DD-r2SCAN run on 4H-carborundum (space group P63mc), nearest-neighbor Mg_Si–P_C pair, on the quasi-cubic site of C and the quasi-cubic site of Si, net spin 2 μB at charge +1 and 1 μB at charge 0 (remark: the spin is unsure; such values missed their lab check) finished: vertical photoluminescence energy for electron capture at charge +1 = 2.48 eV, vertical excitation energy from the defect level to the CBM, initial charge state 0 = 3.28 eV, Eem for hole capture at q = 0 (vertical, if radiative) = 0.22 eV, vertical excitation energy from the VBM to the defect level, initial charge state +1 = 1.03 eV
HISS run on indium gallium zinc oxide (InGaZnO4) (space group P2/m), nearest-neighbor N_O–H_i pair, cation-ordered structure, O site coordinated by 2 Ga + 2 Zn, average distance 2.03 Å, total magnetic moment 1 μB for q = +3 and 0 μB for q = +2, metastable configuration for q = +2 (remark: one charge is never the lowest (negative U); the pair isn't bound at some charges; such values missed their lab check) finished: vertical photoluminescence energy for electron capture at charge +3 = 0.82 eV, vertical excitation energy from the defect level to the CBM, initial charge state +2 = 3.98 eV, Eem for hole capture at q = +2 (vertical, if radiative) = 0.06 eV, vertical excitation energy from the VBM to the defect level, initial charge state +3 = 3.22 eV
DFT-HSE06 run on anatase titania, V_Ti, total magnetic moment 1 μB for q = -1 and 0 μB for q = -2, metastable configuration at q = -1 (remark: one charge is never the lowest (negative U); the host also self-traps holes; such energies were too low in their lab check) finished: Eem for hole capture at q = -2 (vertical, if radiative) = 0.18 eV
HISS run on c-indium sesquioxide, Os_In, at the In site with 6 O neighbors (average distance 2.18 Å), spin moment 3 μB in the +2 charge state and 2 μB in the +1 charge state (remark: the host also self-traps holes; such values missed their lab check) finished: Eem for hole capture at q = +1 (vertical, if radiative) = 1.61 eV, vertical excitation energy from the VBM to the defect level, initial charge state +2 = 3.34 eV
DD-r2SCAN run on h-boron nitride, B_N, total magnetization (μB): 0 for q = 0, 1 for q = -1 (remark: such values missed their lab check) finished: vertical photoluminescence energy for electron capture at charge 0 = 2.42 eV, vertical excitation energy from the defect level to the CBM, initial charge state -1 = 3.22 eV, Eem for hole capture at q = -1 (vertical, if radiative) = 3.52 eV, vertical excitation energy from the VBM to the defect level, initial charge state 0 = 4.32 eV
DD-r2SCAN run on monoclinic hafnium dioxide, nearest-neighbor Sr_Hf–V_O pair, 3-fold Hf-coordinated O site, mean distance 2.08 Å, total magnetic moment 0 μB for q = +2 and 1 μB for q = +1, metastable configuration for q = +1 (remark: one charge is never the lowest (negative U); the host also self-traps holes; such values missed their lab check) finished: Eem for hole capture at q = +1 (vertical, if radiative) = 2.91 eV, vertical excitation energy from the VBM to the defect level, initial charge state +2 = 5.62 eV
HISS run on w-aluminium nitride, Re_Al, total magnetic moment 0 μB for q = 0 and 1 μB for q = -1, metastable configuration at q = -1 (remark: such values missed their lab check) finished: vertical photoluminescence energy for electron capture at charge 0 = 0.73 eV, vertical excitation energy from the defect level to the CBM, initial charge state -1 = 2.31 eV, Eem for hole capture at q = -1 (vertical, if radiative) = 4.30 eV, vertical excitation energy from the VBM to the defect level, initial charge state 0 = 5.89 eV
HISS run on wurtzite GaN (space group P63mc), Ca on Ga's site next to S on N's site, net spin 1 μB at charge +1 and 0 μB at charge 0 (remark: such values missed their lab check) finished: vertical photoluminescence energy for electron capture at charge +1 = 2.67 eV, vertical excitation energy from the VBM to the defect level, initial charge state +1 = 1.39 eV
DD-r2SCAN run on hexagonal lanthanum(III) oxide (space group P-3m1), Cr_La, total magnetization (μB): 1 for q = +2, 2 for q = +1 (remark: the host also self-traps holes; such values missed their lab check) finished: Eem for hole capture at q = +1 (vertical, if radiative) = 0.27 eV, vertical excitation energy from the VBM to the defect level, initial charge state +2 = 2.82 eV
DFT-r2SCAN run on alpha-aluminium oxide (space group R-3c), Li_Al, total magnetization (μB): 1 for q = -1, 0 for q = -2 (remark: less sure for a partly filled level; such energies were too low in their lab check) finished: vertical photoluminescence energy for electron capture at charge -1 = 5.69 eV, vertical excitation energy from the VBM to the defect level, initial charge state -1 = 1.46 eV
HISS run on β-Ga2O3 (space group C2/m), Ti on Ga's site, on the Ga site with 6 O neighbours at a mean 2.00 Å, net spin 0 μB at charge +1 and 1 μB at charge 0 (remark: such values missed their lab check) finished: vertical photoluminescence energy for electron capture at charge +1 = 0.45 eV, vertical excitation energy from the defect level to the CBM, initial charge state 0 = 2.82 eV
DFT-r2SCAN run on zinc-blende GaAs (space group F-43m), Os on Ga's site, net spin 0 μB at charge +1 and 1 μB at charge 0 (remark: such energies were too low in their lab check) finished: vertical photoluminescence energy for electron capture at charge +1 = 0.22 eV, vertical excitation energy from the defect level to the CBM, initial charge state 0 = 0.49 eV, Eem for hole capture at q = 0 (vertical, if radiative) = 0.47 eV, vertical excitation energy from the VBM to the defect level, initial charge state +1 = 0.74 eV
HISS run on elemental silicon-I, nearest-neighbor Bi_Si–Si_i pair, total magnetization (μB): 1 for q = 0, 0 for q = -1 (remark: it has rearranged away from the named sites; such values missed their lab check) finished: vertical photoluminescence energy for electron capture at charge 0 = 0.22 eV, vertical excitation energy from the defect level to the CBM, initial charge state -1 = 0.30 eV, Eem for hole capture at q = -1 (vertical, if radiative) = 1.12 eV, vertical excitation energy from the VBM to the defect level, initial charge state 0 = 1.20 eV
DFT-HSE06 run on zinc-blende GaP (space group F-43m), interstitial H, net spin 0 μB at charge +1 and 1 μB at charge 0, in a metastable form at charge 0 (remark: one charge is never the lowest (negative U); such energies were too low in their lab check) finished: vertical photoluminescence energy for electron capture at charge +1 = 0.33 eV, vertical excitation energy from the defect level to the CBM, initial charge state 0 = 0.86 eV, Eem for hole capture at q = 0 (vertical, if radiative) = 1.39 eV, vertical excitation energy from the VBM to the defect level, initial charge state +1 = 1.93 eV
HISS run on monoclinic zirconium oxide (space group P21/c), Ga_Zr, total magnetic moment 2 μB for q = +1 and 1 μB for q = 0, metastable configuration at q = 0 (remark: the same atoms are lower as another defect; such values missed their lab check) finished: vertical photoluminescence energy for electron capture at charge +1 = 3.34 eV
DFT-HSE06 run on rutile GeO2 (space group P42/mnm), Ir on Ge's site, net spin 2 μB at charge +1 and 1 μB at charge 0 (remark: such energies were too low in their lab check) finished: vertical photoluminescence energy for electron capture at charge +1 = 1.60 eV, vertical excitation energy from the defect level to the CBM, initial charge state 0 = 3.05 eV, Eem for hole capture at q = 0 (vertical, if radiative) = 0.72 eV, vertical excitation energy from the VBM to the defect level, initial charge state +1 = 2.18 eV
DD-r2SCAN run on zircon-type hafnium orthosilicate, Sb_Hf, total magnetization (μB): 1 for q = 0, 0 for q = -1 (remark: one charge is never the lowest (negative U); such values missed their lab check) finished: vertical photoluminescence energy for electron capture at charge 0 = 3.33 eV, vertical excitation energy from the defect level to the CBM, initial charge state -1 = 5.86 eV, Eem for hole capture at q = -1 (vertical, if radiative) = 2.72 eV, vertical excitation energy from the VBM to the defect level, initial charge state 0 = 5.25 eV
DD-r2SCAN run on zincite (zinc(II) oxide), nearest-neighbor F_O–V_Zn pair, total magnetization (μB): 1 for q = 0, 0 for q = -1 (remark: such values missed their lab check) finished: vertical photoluminescence energy for electron capture at charge 0 = 1.10 eV, vertical excitation energy from the defect level to the CBM, initial charge state -1 = 2.82 eV, Eem for hole capture at q = -1 (vertical, if radiative) = 0.53 eV, vertical excitation energy from the VBM to the defect level, initial charge state 0 = 2.25 eV
DFT-HSE06 run on diamond (carbon), Pd_C, total magnetization (μB): 0 for q = +2, 1 for q = +1 (remark: such energies were too low in their lab check) finished: vertical photoluminescence energy for electron capture at charge +2 = 4.07 eV, vertical excitation energy from the defect level to the CBM, initial charge state +1 = 4.60 eV, Eem for hole capture at q = +1 (vertical, if radiative) = 0.69 eV, vertical excitation energy from the VBM to the defect level, initial charge state +2 = 1.22 eV
DD-r2SCAN run on cubic cerium(IV) oxide, Sc_Ce, total magnetization (μB): 3 for q = +2, 2 for q = +1 (remark: the same atoms are lower as another defect; such values missed their lab check) finished: vertical photoluminescence energy for electron capture at charge +2 = 1.55 eV, vertical excitation energy from the VBM to the defect level, initial charge state +2 = 2.05 eV
DFT-r2SCAN run on β-trisilicon tetranitride (space group P63/m), nearest-neighbor V_N–H_i pair, 3-fold Si-coordinated N site, mean distance 1.73 Å, total magnetic moment 1 μB for q = +1 and 0 μB for q = 0, metastable configuration for q = 0 (remark: one charge is never the lowest (negative U); a lower electronic state was found; such energies were too low in their lab check) finished: vertical photoluminescence energy for electron capture at charge +1 = 2.22 eV, vertical excitation energy from the defect level to the CBM, initial charge state 0 = 4.99 eV, vertical excitation energy from the VBM to the defect level, initial charge state +1 = 2.77 eV
DFT-r2SCAN run on hafnium zirconate (HfZrO4) (space group Pc), Sb_Hf, total magnetization (μB): 0 for q = +1, 1 for q = 0 (remark: one charge is never the lowest (negative U); such energies were too low in their lab check) finished: vertical photoluminescence energy for electron capture at charge +1 = 0.39 eV, vertical excitation energy from the defect level to the CBM, initial charge state 0 = 3.02 eV
HISS run on tetragonal strontium titanium oxide (space group I4/mcm), Pd_Ti, total magnetization (μB): 1 for q = -1, 2 for q = -2 (remark: depends on the cell's size; may include a distortion of the host itself; such values missed their lab check) finished: vertical photoluminescence energy for electron capture at charge -1 = 0.11 eV, vertical excitation energy from the defect level to the CBM, initial charge state -2 = 2.82 eV, Eem for hole capture at q = -2 (vertical, if radiative) = 1.24 eV, vertical excitation energy from the VBM to the defect level, initial charge state -1 = 3.94 eV
DD-r2SCAN run on alpha-quartz silicon dioxide (space group P3221), nearest-neighbor Zr_Si–H_i pair, total magnetic moment 1 μB for q = 0 and 0 μB for q = -1, metastable configuration at q = -1 (remark: one charge is never the lowest (negative U); such values missed their lab check) finished: vertical photoluminescence energy for electron capture at charge 0 = 0.09 eV, vertical excitation energy from the defect level to the CBM, initial charge state -1 = 6.45 eV, Eem for hole capture at q = -1 (vertical, if radiative) = 4.14 eV, vertical excitation energy from the VBM to the defect level, initial charge state 0 = 10.49 eV
HISS run on C-type yttrium(III) oxide, N_O, total magnetization (μB): 2 for q = +3, 1 for q = +2 (remark: it has rearranged away from the named sites; one charge is never the lowest (negative U); such values missed their lab check) finished: vertical photoluminescence energy for electron capture at charge +3 = 3.31 eV, vertical excitation energy from the defect level to the CBM, initial charge state +2 = 6.19 eV